Simulation summary

LiGaO2 in P63/mmc; PBE (remark: without LO-TO splitting); highest Γ-point phonon frequency: 925 cm^-1
Hg$_5$Se$_2$Te$_3$ in R3m, No. 160, +3% (001) biaxial strain, out-of-plane dimension fixed; PBEsol; total energy per atom referenced to zero strain: 17.15 meV per atom; ⟨σ$_∥$⟩ (tension positive): 2.581 GPa
Mg2CdHg3O6 in R3, +2% biaxial strain in the (0001) plane; PBEsol; total energy per atom referenced to zero strain: 3.504 meV per atom; ⟨σ$_∥$⟩ (tension positive): 1.823 GPa
InAlN$_2$ in P3m1, No. 156, -2% (11$\bar{2}$0) biaxial strain; PBEsol; calculated minimum vertical band gap: 1.001 eV [measured: Al0.5In0.5N (alloy, wurtzite, P63mc): optical gap 2.56 eV (film, sputtered on sapphire, degenerate n-type 10^20-10^21 cm-3, Burstein-Moss shifted)]
Sc4InN5 in C2/m; LAK (remark: doubtful: it includes the strain energy of another functional's geometry); E$_{form}$: -1.6 eV per atom
ThAu in Cmcm, No. 63, -3% (001) biaxial strain; r2SCAN; distance from Au to its farthest first-shell neighbor: 3.188 angstrom; strain perpendicular to the (001) plane: 3.733 %
Ba$_2$SrTi$_3$O$_9$ in Pmm2, No. 25, uniaxial strain ε = +2% along [010]; MACE-MPA-0 (machine-learned potential); mean atomic volume: 13 Å3/atom
La2CrFeO6 in P21/c; PBE+U; magnetization M: 0.8 μB per atom
Pb$_4$SSe$_3$ in Pmm2, No. 25; rev-vdW-DF2; mass density: 7.947 g/cm^3; average distance from each atom to its closest neighbor: 3.022 angstrom; unit cell dimension a: 4.324 angstrom; unit-cell parameter b: 12.26 angstrom; lattice constant c: 4.327 angstrom; average distance from the Pb site to its 3 nearest neighbors: 3.033 angstrom
InGaAl2O6 in Cm; r2SCAN; calculated energy band gap: 3.6 eV
ZnSnS$_2$ in P4mm, No. 99; LDA (remark: doubtful); density of states within about 0.2 eV of the Fermi energy: 0.208 states/eV per atom
LaThRu$_6$B$_4$ in P6/mmm, No. 191, -3% (10$\bar{1}$0) biaxial strain, out-of-plane dimension fixed; PBEsol; density of states within about 0.4 eV of the Fermi energy: 0.651 states/eV per atom; total energy per atom referenced to zero strain: 43.91 meV per atom; ⟨σ$_∥$⟩ (tension positive): -19.06 GPa
PbMg$_5$S$_3$Se$_3$ in Cm, No. 8; r2SCAN; mass density: 3.511 g/cm^3; average distance from each atom to its closest neighbor: 2.503 angstrom; unit cell dimension a: 15.10 angstrom; unit-cell parameter b: 4.184 angstrom; lattice constant c: 10.10 angstrom; β angle of the conventional unit cell: 101.0 °
HfMoC in P3m1, No. 156; PBEsol; density of states within about 0.2 eV of the Fermi energy: 0.685 states/eV per atom; avg. Fermi velocity v$_F$: 2.183 10⁵ m/s; Drude ħω_p (rms average over x, y and z): 2.455 eV; intraband plasma energy for polarisation parallel to the basal plane: 2.559 eV; c-axis Drude plasma frequency: 2.231 eV; product of resistivity and electron mean free path, averaged over directions: 18.32 10⁻¹⁶ Ω m²
Sn$_3$C$_2$Ge in I$\bar{4}$m2, No. 119; PBEsol (remark: doubtful); density of states within about 0.2 eV of the Fermi energy: 0.113 states/eV per atom
LiBiCl$_6$ in R$\bar{3}$, No. 148, uniaxial strain ε = +1% along [0001]; PBEsol; mean strain normal to the load axis: -0.391 %
SnO2 in Fd-3m; r2SCAN; mass density: 2.898 g/cm^3; average distance from each atom to its closest neighbor: 1.914 angstrom; unit cell dimension a: 8.840 angstrom; average distance from the Sn site to its 4 nearest neighbors: 1.914 angstrom [measured: SnO2 (cassiterite, P42/mnm): density 6.95 g/cm³ (single crystal)]
orthorhombic NaTaO$_3$ in Pnma, No. 62, uniaxial strain ε = -2% along [001]; PBE; unit cell dimension a: 5.618 angstrom; unit-cell parameter b: 7.867 angstrom; lattice constant c: 5.417 angstrom; mass density: 6.989 g/cm^3; average distance from each atom to its closest neighbor: 2.073 angstrom; smallest first-neighbour distance of tantalum: 1.990 angstrom [measured: NaTaO3 (perovskite, Pnma): a = 3.881 Å (pseudocubic one-formula cell, on the paper's own axes); unstrained NaTaO3 (Pnma): density 7.127 g/cm³ (single crystal)]
Pt2Ni2GeSi3 in Pm; PW91; density of states within about 0.2 eV of the Fermi energy: 0.338 states/eV per atom
Fe$_5$PtNi$_4$ in P4/mmm, No. 123; PBEsol; magnetization M: 1.6 μB per atom
Al$_3$InN$_4$ in P6$_3$mc, No. 186, +1% (0001) biaxial strain; PBEsol; calculated energy band gap: 2.5 eV
Ba2SbNbTe6 in P-3m1; PBEsol; mean atomic volume: 33 Å3/atom
Si$_2$GeSn in Pmm2, No. 25, +3% (001) biaxial strain; LDA (remark: without LO-TO splitting); highest Γ-point phonon frequency: 426 cm^-1
Fe$_5$Pd$_2$PtNi$_2$ in P4mm, No. 99; PET-OMat-S (machine-learned potential); E$_{form}$: -0.1 eV per atom
Na$_2$LaYO$_4$ in C2/m, No. 12, uniaxial strain ε = -2% along [100]; PBEsol; mean atomic volume: 15 Å3/atom
Ga$_2$NP in P$\bar{6}$m2, No. 187; rVV10; mean atomic volume: 21 Å3/atom
Ga$_2$Al$_2$N$_3$As in P3m1, No. 156, uniaxial strain ε = +1% along [11$\bar{2}$0]; PBE; unit cell dimension a: 3.324 angstrom; lattice constant c: 11.36 angstrom; mass density: 4.713 g/cm^3; average distance from each atom to its closest neighbor: 2.014 angstrom; smallest first-neighbour distance of gallium: 1.988 angstrom; distance from Ga to its farthest first-shell neighbor: 2.017 angstrom
B3 MgO; r2SCAN; relative energy (rocksalt phase = 0): 150.6 meV per atom
Mo$_2$SSe$_3$ in P3m1, No. 156, +2% (0001) biaxial strain; GFN1-xTB (tight binding) (remark: doubtful: it relaxed to a cell whose proportions differ from the given one's by over 8%); mean atomic volume: 20 Å3/atom
NaSr$_2$SiI in P4mm, No. 99, uniaxial strain ε = -1% along [001]; r2SCAN (remark: without LO-TO splitting); highest Γ-point phonon frequency: 289 cm^-1
BiSbTe$_3$ in R3m, No. 160, uniaxial strain ε = +1.5% along [1$\bar{1}$00]; PBE+D3(BJ); unit cell dimension a: 4.375 angstrom; lattice constant c: 29.85 angstrom; mass density: 7.250 g/cm^3; average distance from each atom to its closest neighbor: 3.066 angstrom; smallest first-neighbour distance of antimony: 3.015 angstrom; distance from Sb to its farthest first-shell neighbor: 3.170 angstrom
PbSiGe2 in Ima2, Ima2 order; optB88-vdW (remark: doubtful: it includes the strain energy of another functional's geometry); energy relative to the P$\bar{4}$m2 ordering: 9.661 meV per atom